| compound | symmetry | system | theory | remark | result | observed |
|---|---|---|---|---|---|---|
| Zn$_{3}$BeTe$_{4}$ | #156 | - | r²SCAN+rVV10 | - | density 5.56 g/cm3; energy above the convex hull of competing phases 27 meV/atom; atomisation energy per atom 2.86 eV/atom | - |
| Ga3SbO6F2 | Cmmm | - | G0W0 from r²SCAN (with r²SCAN's spin-orbit coupling added) | - | calculated direct QP gap (G₀W₀+SOC) 4.25 eV; lowest direct bandgap relative to the fundamental bandgap (one-shot GW with spin-orbit interaction) 0.00 eV | - |
| Na3Cu4O8 | P-1 | (20-1) surface | r2SCAN | - | WF 5.72 eV | - |
| Y$_{2}$O$_{2}$Te | #139 | - | G0W0 with spin-orbit coupling | - | calculated bandgap 2.24 eV | - |
| KLaO | P4/nmm | - | r2SCAN | - | average surface energy of the equilibrium crystal shape 0.25 J/m^2; Wulff area ratio A$_{hkl}$/A$_{total}$ for the dominant form 49 %; flatness of the crystal's equilibrium form 2.69; equilibrium crystal shape (ECS) elongation 1; formation energy of a 5 nm nanoparticle -1.904 eV/atom | - |
| Cr$_{2}$Be$_{3}$Si | #212 | - | r2SCAN | - | average volume per atom 9.9 Å3/atom | - |
| Y$_{8}$Ir$_{3}$Pd$_{21}$ | #225 | - | r2SCAN | - | density 10.70 g/cm3; energy above the convex hull of competing phases 60 meV/atom; atomisation energy per atom 5.18 eV/atom; density of states at the Fermi level 0.51 per eV per atom | - |
| NaCaSbTe3 | Imm2 | - | r²SCAN+rVV10 | - | average volume per atom 31.2 Å3/atom | - |
| Bi$_{3}$Mn$_{2}$SbSeS$_{7}$ | #11 | (001) face | r²SCAN+rVV10 | - | surface energy σ 0.47 J/m^2 | - |
| K4NaCuO3 | Immm | - | r²SCAN+rVV10 | - | average volume per atom 19.7 Å3/atom | - |
| Fe$_{3}$Te$_{4}$ | #148 | (11-23) face | r2SCAN | perhaps lowered by a distortion | surface energy σ 0.14 J/m^2 | - |
| ordered W$_{0.8}$Mo$_{0.2}$ | #139 | (112) face | r2SCAN | - | WF 4.36 eV | - |
| Ni$_{2}$PtSi$_{6}$ | #15 | (13-1) face, no spin | r2SCAN | - | WF 4.59 eV | - |
| Ra$_{2}$P$_{2}$S$_{6}$ | #14 | - | r²SCAN+rVV10 | - | density 4.46 g/cm3; energy above the convex hull of competing phases -64 meV/atom; atomisation energy per atom 4.26 eV/atom | - |
| LaPd5CuSn | P4/mmm | - | r2SCAN | - | shear elastic modulus 46 GPa; Young's modulus 123 GPa | - |
| ScGe$_{4}$Te$_{2}$ | #164 | - | r2SCAN | - | average volume per atom 26.9 Å3/atom | - |
| YCoSi2 | Cmcm | (110) surface, no spin | r2SCAN | - | surface energy σ 1.65 J/m^2 | - |
| Cs$_{16}$Ag$_{7}$Bi$_{8}$GaCl$_{48}$ | #225 | (100) face | r2SCAN | - | surface energy σ 0.21 J/m^2 | - |
| LiAsO$_{3}$ | #12 | - | PBEsol | - | magnetic moment per atom 0.00 μ_B/atom | - |
| Tm2GeO5 | Pnma | - | HSE06 | - | enthalpy of formation -3.08 eV/atom | - |
| BiScO$_{4}$ | #29 | - | r2SCAN | - | average volume per atom 13.5 Å3/atom | - |
| PbS | #166 | - | rev-vdW-DF2 | - | density 7.41 g/cm3; energy above the convex hull of competing phases 45 meV/atom | PbS (rock salt, Fm-3m): density 7.6 g/cm³ (300 K) |
| PrSbTe | #129 | - | r2SCAN | - | average volume per atom 30.7 Å3/atom | - |
| ordered Ge$_{0.5}$Si$_{0.5}$ | #164 | - | r2SCAN | - | density 3.91 g/cm3; energy above the convex hull of competing phases 27 meV/atom; atomisation energy per atom 4.25 eV/atom | - |